Simulation summary

r²SCAN run on orthorhombic silver indium tin sulfide AgInSnS4 in Imma finished: E_form = -0.6 eV atom⁻¹
r²SCAN run on rhombohedral barium copper silicide Ba2CuSi in R3m finished: E_form = -0.3 eV atom⁻¹
r2SCAN+rVV10 run on MgHfBr6 in R-3 finished: E_form = -1.6 eV atom⁻¹
optB86b-vdW run on cinnabar mercury telluride finished: E_form = -0.1 eV atom⁻¹; vs measured: HgTe (F-43m): formation enthalpy = -7.6 kcal/mol (298 K)
HSE06 run on RbSnIO6 in P6322 finished: E_form = -1.0 eV atom⁻¹
PBEsol run on Ni6SiB2 in Immm finished: E_form = -0.4 eV atom⁻¹
vdW-DF3-opt2 run on γ-GaSe in R3m finished: E_form = -0.6 eV atom⁻¹; vs measured: GaSe (phase not stated): formation enthalpy = -35 kcal/mol (298 K, combustion calorimetry)
r2SCAN+rVV10 run on orthorhombic Sr-Ag-Hg compound Sr2AgHg in Amm2 finished: E_form = -0.4 eV atom⁻¹